Simulation summary

| Compound | System | Method | Remark | Result |
|---|---|---|---|---|
| W(F) Σ3 (111)/[1-10] symmetric tilt grain boundary, bcc W host with F at the boundary | solute at its minimum-energy site, area per solute 0.70 nm² | r²SCAN | - | shortest F-W distance from the solute 2.25 Å; net atomic charge of the F solute (Bader) -0.82 e; Voronoi volume of the F solute 12.7 Å³ |
| fluorine at the coincidence-lattice interface of tungsten (110) with the nitrogen-terminated (111) face of TiN | energetically preferred site, 0.99 nm² of interface per solute atom, 14:13 surface cells matched at 0.8°, mismatch strain of 0.8% and -2.2% taken up by TiN | r²SCAN | an idealized interface, with no sites tried inside the TiN | shortest F-W distance from the solute 2.07 Å; shortest F-N distance from the solute 2.59 Å; net atomic charge of the F solute (Bader) -0.75 e; Voronoi volume of the F solute 14.1 Å³ |